DFT results

Within r2SCAN meta-GGA, orthorhombic BaGa2Pd5(1 0 0) (space group Immm) (t_film = 9.9 Å) is found to have an E_vac − E_F of 3.49 eV.
Within r2SCAN meta-GGA, a (110) surface slab of ordered Hf0.5Zr0.5Ag (~7 Å thick, outermost Zr replaced by Ti) is found to have an E_vac − E_F of 4.01 eV.
A sheet of SiTe (space group P-3m1) (1 layer) was studied in r²SCAN+rVV10, where its E_vac − E_F equals 3.84 eV.
The (100) surface of Nb2Fe (space group I4/mmm) (6.2 Å film) was studied in DFT (PBEsol), where its E_vac − E_F equals 4.07 eV.
tetragonal CaLa2Mg5(1 0 0) (space group I4/mmm) (t_film = 9.9 Å) was studied in HSE06 hybrid DFT (remark: doubtful: the cells may differ in a second way, such as a distortion that only some of them made, so their differences needn't come from the stated change), where its E_vac − E_F equals 3.05 eV.
orthorhombic NaNiO2(0 1 0) (space group Pmmn) (t_film = 6.8 Å) was studied in optB88-vdW (remark: doubtful), where its E_vac − E_F equals 4.06 eV.
Within DFT (PBEsol), a (100) film of CaPt2Ga2 (about 8 Å thick (on the ordered crystal's own axes), with Sr for the outermost Ca) is found to have an E_vac − E_F of 3.67 eV.
Within HISS, cubic EuHg(1 1 0) (space group Pm-3m) (t_film = 8.1 Å) is found to have an E_vac − E_F of 2.89 eV.
Within DFT (PBEsol), trigonal Al3Cu2Ta3(11-20) (space group P3m1) (t_film = 4.4 Å) is found to have an E_vac − E_F of 4.32 eV.
rhombohedral AlCu3Ni(11-20) (space group R3m) (t_film = 6.5 Å) was studied in DFT (PBEsol), where its E_vac − E_F equals 4.49 eV.
cubic NpTe(1 1 0) (space group Fm-3m) (t_film = 6.5 Å) was studied in r²SCAN+SOC, where its E_vac − E_F equals 3.15 eV.
The (110) surface of PtAu4Ag (space group Cmc21) (8.4 Å film) was studied in DFT (PBEsol), where its E_vac − E_F equals 5.13 eV.
The (100) surface of Ga7Al3 (space group C2/m) (14.8 Å film) was studied in DFT (PBEsol), where its E_vac − E_F equals 4.20 eV.
tetragonal GeLaRu(1 0 0) (space group P4/nmm) (t_film = 4.3 Å) was studied in r2SCAN meta-GGA, where its E_vac − E_F equals 3.32 eV.
tetragonal Ge3La2O2Sc4(1 0 1) (space group I4/mmm) (t_film = 4.2 Å) was studied in DFT-LDA, where its E_vac − E_F equals 2.66 eV.
Within HSE06 hybrid DFT, orthorhombic Ag4AlAu(0 1 0) (space group Cmmm) (t_film = 18.8 Å) (remark: doubtful: the k-mesh, or the interpolation on it, may be too coarse) is found to have an E_vac − E_F of 4.23 eV.
The (110) surface of ScFeIrRh (space group F-43m) (4.4 Å film) was studied in DFT (PBEsol), where its E_vac − E_F equals 3.96 eV.
Within GAM, the (10-11) surface of PtPd2Ge4 (space group R-3m) (13.5 Å film) is found to have an E_vac − E_F of 4.40 eV.
A (100) surface slab of GeScTe (~10 Å thick, indexed on the ordered crystal's axes) was studied in SCAN+rVV10, where its E_vac − E_F equals 4.49 eV.
Within HSE03, a (001) surface slab of MgRu6V5 (approx. thickness: 13 Å, orientation: {110} (parent cubic basis), substitution: Os for outermost Ru) is found to have an E_vac − E_F of 5.14 eV.
rhombohedral Ba2Ga6PdPt(11-20) (space group R-3m) (t_film = 6.5 Å) was studied in WC, where its E_vac − E_F equals 3.37 eV.
A (001) surface slab of Ag2In (t_film ≈ 12 Å, surface ∥ parent {0001}_hex, Sn replacing the outermost In) was studied in HSE06 hybrid DFT (remark: doubtful), where its E_vac − E_F equals 4.32 eV.
Within r²SCAN+D3(BJ), trigonal O6Os2Sr(10-11) (space group P-31m) (t_film = 13.6 Å) is found to have an E_vac − E_F of 4.35 eV.
Within GAM, trigonal C2Hf2NZr(11-20) (space group P-3m1) (t_film = 9.8 Å) is found to have an E_vac − E_F of 3.37 eV.